DFT results

| formula | symmetry | system | method | result |
|---|---|---|---|---|
| monoclinic Ta2MoAlN2 | P21/m | Ti_Ta (site 1 of 2), 1 in 8 | r2SCAN | unit cell dimension a 5.954 angstrom; cell parameter along the b axis 3.087 angstrom; unit-cell parameter c 7.928 angstrom; mean distance between the dopant and its 5 nearest neighbours 2.186 angstrom; relative change in volume per atom -0.788 % |
| monoclinic Au2GeO3 | Cc | - | GW (G₀W₀@PBEsol) | median photon energy of the optical transitions 6.946 eV |
| tetragonal Au2AgIn | I-4m2 | (100) slab, 10.2 Å film | HSEsol+SOC | work function Φ 4.49 eV |
| tetragonal Ta2WSi2 | P4/mbm | - | r2SCAN | ΔHf -0.45 eV atom⁻¹ |
| tetragonal strontium copper oxychloride | I4/mmm | V_O⁰, 35-atom cell | r²SCAN+D3(BJ) | near-Fermi-level density of states (DOS, window half-width ≈ 0.4 eV) 0.096 states/eV per atom |
| tetragonal ordered Ge0.8Si0.2 | I41/amd | - | MACE-MPA-0 (machine-learned potential) | cell volume per atom 22.6 A^3/atom |
| Mg3DyY2ZnSi2 | Amm2 | - | PBEsol | average distance between Dy and its 15 nearest neighbours 3.327 angstrom |
| cubic RuPdGa2 | Fm-3m | - | r2SCAN | near-Fermi-level density of states (DOS, window half-width ≈ 0.2 eV) 0.396 states/eV per atom; Fermi velocity averaged over the Fermi surface 5.112 10⁵ m/s |
| hP12-WB2 | P63/mmc | Bi substituting for W, 25% Bi | HSE06 | near-Fermi-level density of states (DOS, window half-width ≈ 0.4 eV) 0.201 states/eV per atom |
| IrNiCuAl | - | (110) film, about 8 Å thick | vdW-DF-C09 | near-Fermi-level density of states (DOS, window half-width ≈ 0.2 eV) 0.704 states/eV per atom |
| monoclinic K2CaSn2S4 | C2/m | Ca_i⁰, 27-atom cell | HSE06 | theoretical width of the largest electronic gap close to EF 1.626 eV; theoretical ε(lowest unoccupied) − ε(highest occupied) 1.626 eV |
| monoclinic Zr2CoGe2 | C2/m | Hf_Zr (15-fold site), 8.33% Hf | r2SCAN | cell parameter along the b axis 3.958 angstrom; relative change in volume per atom -0.284 % |